{"formula": "NiCl2(10-14) + 1 NiCl2 unit", "case": "added Ni atom (originally bonded to 4 Cl) carrying 1 NMe2 (the surface has 1 Cl fewer), 1.44 nm² cell", "xc": "r2SCAN+rVV10", "Bader charge of the Ni atom [e]": 1.04, "total Bader charge of the ligands [e]": -0.36, "outward displacement of the Ni atom [Å]": 0.26, "length of the Ni atom's shortest bond to the surface [Å]": 2.17, "number of the Ni atom's remaining bonds to the surface": 3}
{"formula": "NiF2 (110)", "case": "top Ni atom (originally bonded to 5 F) carrying 2 PMe3, 1.20 nm² cell", "xc": "r2SCAN+rVV10", "Bader charge of the Ni atom [e]": 0.76, "total Bader charge of the ligands [e]": 0.94, "outward displacement of the Ni atom [Å]": 1.56, "length of the Ni atom's shortest bond to the surface [Å]": 1.98, "number of the Ni atom's remaining bonds to the surface": 2}